First-principles data

formula & space group & method & electron mass (at 2° from c) [m_e] & electron mass (at 18° from [11−1]) [m_e] & electron mass (at 23° from [1−10]) [m_e] \\
\hline
LiNa2IBr6 & P1, triclinic & r2SCAN+rVV10 & 1.3 & 9.6 & 20 \\